formula; symmetry; case; theory; remark; result
gaseous Sn2(NEt2)2(Me)4Cl2; -; from the crystal with space group C2/c, 4 formula units per primitive cell; rev-vdW-DF2; -; "μ 2.30 D; average tin–chlorine bond length 2.505 Å; average tin–carbon bond length 2.159 Å; average tin–nitrogen bond length 2.331 Å"
rutile GeO₂; -; point defect Zn_Ge; DFT-r2SCAN; -; "minimum Zn–O interatomic distance in charge state -1 1.93 Å; Zn off-site displacement, q = -1 0.00 Å; minimum Zn–O interatomic distance in charge state -2 1.99 Å; Zn off-site displacement, q = -2 0.00 Å"
diamond cubic Si; Fd-3m; Coᵢ-Ge_Si complex, charge +1, spin 1, about C2v symmetry, nucleus: Co with 9 Si at 2.42 to 2.75 Å and 1 Ge at 2.77 Å, part of the defect and with the most spin; r²SCAN on HSE06 geometries; -; spin density integrated over the atom's Voronoi cell 1.646 electrons
amorphous InGaZnO4 with 6.9 OH per nm²; -; "reaction O-W(NtBu)2(NMe2)* + H2O → O-W(NtBu)2(OH)* + HNMe2 (co-reactant's ligand exchange; following O-H* + W(NtBu)2(NMe2)2 → O-W(NtBu)2(NMe2)* + HNMe2; the grafted W is bonded to one O and one OH of the surface), 1.16 nm² cell"; HSE06-D3(BJ)//r²SCAN+rVV10; "r2SCAN+rVV10 missed its lab check on barriers; a higher saddle may lie on the way; one patch of a glass that a learned potential made"; "E_a from the adsorbed state 1.34 eV; relative energy of the transition state (zero = separated reactants) 0.42 eV; ΔE‡_rev (adsorbed products) 0.69 eV"
polar orthorhombic HfO₂; Pca2₁; point defect Oᵢ, charge +1, spin 1/2, about C1 symmetry, nucleus: O with 3 Hf at 2.06 to 2.15 Å, 2.55 Å from the atom with the most spin; r²SCAN on HSE06 geometries; "this charge is never the stable one; the electron may be partly the host's own; in a test radical the isotropic part was over 25% off the all-electron value"; "¹⁷O hyperfine coupling (A_xx + A_yy + A_zz)/3 -10.6 MHz; ¹⁷O anisotropic HFCC A_aniso (A∥ = A_iso + 2A_aniso) -7.89 MHz"
bare Mo(110); -; "reaction SiH2(NEt2)2 → C8H21N2Si* + H* (by C-H scission; SiH2(NEt2)2 = bis(diethylamino)silane) at a full inhibitor layer of butanethiol (bound by BuSH → C4H9S* + ½ H2; 5.9 per nm²), less one molecule per cell,, 1.54 nm² cell"; r²SCAN+rVV10; not checked against measurements; reaction energy before product desorption, relative to the separated reactants 0.08 eV
reaction Ru(CH2CHCHCH2)(PhEt)(g) + 8/7 chd(g) → Ru(s) + PhEt(g) + 38/21 C6H6(g) + 15/7 H2(g); -; PhEt: ethylbenzene, chd: 1,3-cyclohexadiene; ωB97M(2) with measured sublimation enthalpies; the same calculation in ωB97M-V missed its lab check; 298 K reaction enthalpy -1.07 eV
beta-Si₃N₄; -; O_N-B_Si complex, charge -1, spin 1/2, on the N site with 3 Si at a mean 1.74 Å, about C1 symmetry, nucleus: N with 1 B at 1.54 Å and 2 Si at 1.70 to 1.71 Å, 1.54 Å from the atom with the most spin; r²SCAN on HSE06 geometries; this charge is never the stable one; "¹⁴N NQCC -2.33 MHz; spin density integrated over the atom's Voronoi cell 0.041 electrons"